Q: What does r2SCAN give for orthorhombic Sc$_3$HfZr$_4$ [Pmm2]?
A: The average volume per atom is 23.4 Å³ per atom.

Task: estimate the r2SCAN+rVV10 result for rhombohedral Ge$_2$VSe$_4$ [R-3m].
Answer: average volume per atom 22.0 Å³ per atom

Task: estimate the r2SCAN result for orthorhombic Ba$_2$Ga [Pnma].
Answer: average volume per atom 40.8 Å³ per atom

Task: estimate the r2SCAN+rVV10 result for PbTe3 [I4/mmm].
Answer: average volume per atom 32.9 Å³ per atom

Q: What does r2SCAN+rVV10 give for monoclinic Sr$_3$Sn$_2$Bi$_4$ [C2/c]?
A: The average volume per atom is 36.0 Å³ per atom.

Task: estimate the r2SCAN result for Pt2AuIn [Pmmm].
Answer: average volume per atom 16.9 Å³ per atom

Q: What does r2SCAN give for orthorhombic NaPtUS$_3$ [Cmcm]?
A: The average volume per atom is 21.7 Å³ per atom.

Task: estimate the r2SCAN result for tetragonal MgZr$_2$Pt$_2$ [P4/mbm].
Answer: average volume per atom 19.4 Å³ per atom